{"formula": "h-BN", "case": "O–O defect pair (O_N–O_N), at the measured lattice, charge +1, spin 1/2, about Cs symmetry, nucleus: O with 3 B at 1.45 to 1.56 Å, part of the defect, 1.56 Å from the atom with the most spin, mean of 2 alike", "xc": "HSE06 hybrid DFT", "isotropic ¹⁷O hyperfine coupling a [MHz]": -66.7, "axial ¹⁷O hyperfine coupling b (A∥ = a + 2b) [MHz]": -6.68, "quadrupole coupling eQVzz/h of ¹⁷O [MHz]": 5.71, "field-gradient asymmetry η": 0.19, "net spin on the atom (in its Voronoi cell) [electrons]": 0.053, "net s spin on the atom (in its PAW sphere) [electrons]": 0.007}
{"formula": "non-crystalline Al2O3 layer over a non-crystalline InGaZn4O7 underlayer", "case": "Zn atom (bonded to 2 O at 2.00 to 2.15 Å and 1 Al at 2.77 Å; 1.2 Å from the defect's centre; 0.6 Å into the amorphous InGaZn4O7 from the interface) at an O vacancy (charge 0; 0.1 Å into the amorphous Al2O3 from the interface) in a stack", "xc": "HSE06 hybrid DFT", "remark": "one small model of the interface; includes a wider rearrangement of the stack", "intrinsic-atomic-orbital (IAO) charge of Zn (ground state) [e]": 0.99}
{"formula": "the reaction MoO2Cl2* → MoOCl2* + O* on Mo(321) precovered with 7.2 Cl per nm²", "case": "1.11 nm² cell", "xc": "harmonic transition-state theory on r²SCAN+rVV10//rev-vdW-DF2", "remark": "the same calculation in rev-vdW-DF2 missed its lab check on clean surfaces' barriers; the layer rearranges into a higher form than its reference, and a lower one may exist; may be too fast, as any rise to the separated fragments isn't counted", "log10 of the forward rate constant in s⁻¹ (200 °C)": 7.9, "log10 of the forward rate constant in s⁻¹ (300 °C)": 8.8, "log10 of the forward rate constant in s⁻¹ (400 °C)": 9.4, "log10 of the reaction probability per collision from the gas (300 °C, if the layer doesn't block it)": 0.0}
{"formula": "layer of atomically adsorbed F on θ-CuAl2(101) terminated by both Al and Cu", "case": "periodic surface cell of 1.41 square nanometres", "xc": "RPBE//rev-vdW-DF2", "remark": "not checked against measurements; the surface itself rearranges; at best metastable in rev-vdW-DF2; may be far too high, as forms that rebuild the surface were set aside", "mean formation energy per adsorbate (12.8 per nm², against F2(g)) [eV]": -3.89}
{"formula": "NH2O⁻-mediated scission of the Si–As bond in SiH2(OH)–AsH2 in water (Si:As cluster model)", "case": "3 added explicit waters, c(etchant) = 1 mol/L, along the associative path", "xc": "ωB97M-V/SMD//B3LYP-D4", "remark": "this method missed its lab check", "Gibbs energy barrier at 25 °C (largest rise from the reactants or any minimum reached first) [kJ/mol]": 34.3, "log10 of the Eyring rate per bond in s⁻¹ (25 °C, 1 mol/L of etchant)": 6.8}
{"formula": "amorphous Ga2O3", "case": "O atom (bonded to 3 Ga; 3.66 Å from the defect) at interstitial H (charge -1; as a hydroxyl; nearest metals Ga at 2.5 Å, Ga at 2.5 Å, Ga at 2.7 Å, Ga at 3.2 Å and Ga at 3.2 Å)", "xc": "LAK on r²SCAN geometries", "remark": "such values missed their lab check; a learned potential made the glass; metals trap two of the electrons", "quadrupole coupling C_Q of ¹⁷O [MHz]": 3.64}
{"formula": "In-Ga-Zn oxide (amorphous, 3:1:1 metal atomic ratio)", "case": "O atom (bonded to 2 In and 2 Zn; to 3 In and 1 Zn without the defect; 3.79 Å from the defect) at an O vacancy (charge +2; the missing O was bonded to 3 In; nearest metals In at 2.4 Å, In at 2.5 Å, In at 3.0 Å, Zn at 3.1 Å and In at 3.2 Å)", "xc": "r2SCAN meta-GGA", "remark": "such values missed their lab check; a learned potential made the glass", "quadrupole coupling C_Q of ¹⁷O [MHz]": 1.92, "field-gradient asymmetry η": 0.35}
{"formula": "substitutional Ru at the Σ5(310)[001] symmetric tilt grain boundary in fcc Cu", "case": "ruthenium at an areal density of one atom per 0.20 nm² of interface, tensile loading normal to the interface at 0 K, no transverse strain allowed, 40-site bicrystal with a minimum width of 3.6 Å and interfaces 12 Å apart", "xc": "DFT (PBEsol)", "remark": "not checked against measurements; usually a few % past an instability", "ideal tensile strength (the highest normal stress) [GPa]": 21.5}
{"formula": "surface-fluorinated monoclinic ZrO2(-111) (F areal density 18.0 nm⁻²)", "case": "recoil ejection of O from the surface, O recoil at polar 25° from the outward normal, random open azimuth, O 1.89 Å below the topmost atom with 3 bonds to surface Zr atoms, 1.33 nm² slab cell, 0 K", "xc": "r2SCAN meta-GGA", "remark": "not checked against measurements", "frozen-atom removal energy (to take neutral O far away with every atom frozen) [eV]": 9.50}
{"formula": "aqueous cleavage of the Ge-Si bond of Ge(OH)-Si at a corner of a ten-atom cage cut from silicon and capped with H, as on a (111) face, with Si elsewhere (a cluster model of SiGe) by water", "case": "direct reaction in pure water with 3 more waters included explicitly, no intermediate adduct", "xc": "LC-ωPBE-D3(BJ)/SMD//B3LYP-D4", "remark": "this method missed its lab check; ωB97M-V's barriers for Ge and SiGe are far above those from measured etch rates", "Gibbs energy barrier at 25 °C (largest rise from the reactants or any minimum reached first) [kJ/mol]": 165.3, "log10 of the Eyring rate per bond in s⁻¹ (25 °C, in pure water)": -16.2}
{"formula": "fluorite CaF2", "case": "vacancy–F defect pair (V_Ca–F_i), energetically preferred configuration in each charge state", "xc": "DD-r²SCAN", "remark": "not checked against measurements", "relaxation volume (charge -1, Fermi level at the valence band top) [Å³]": 14.3, "relaxation volume (charge -1, Fermi level at the conduction band bottom) [Å³]": 3.0, "slope of the formation energy with tensile biaxial strain in the (001) plane (charge -1, Fermi level at the valence band top) [meV/%]": -121, "slope of the formation energy with tensile strain under uniaxial stress along [110] (charge -1, Fermi level at the valence band top, minimum over orientations) [meV/%]": -50, "slope of the formation energy with tensile strain under uniaxial stress along [110] (charge -1, Fermi level at the valence band top, maximum over orientations) [meV/%]": -17}
{"formula": "amorphous In-Ga-Zn oxide (In:Ga:Zn = 1:2:1)", "case": "O atom (neighbours Ga at 1.91 Å (which has 3 O), In at 2.09 Å (6 O), In at 2.10 Å (6 O); 3.18 Å from the defect) at an O vacancy (charge 0; the missing O was bonded to 1 In and 2 Ga; nearest metals Ga at 1.5 Å, Ga at 1.8 Å, In at 2.9 Å, In at 2.9 Å and Zn at 3.2 Å)", "xc": "r²SCAN ΔSCF", "remark": "not checked against measurements; a learned potential made the glass", "core-level O 1s binding-energy shift (relative to its element's mean in the defect-free film) [eV]": -0.34}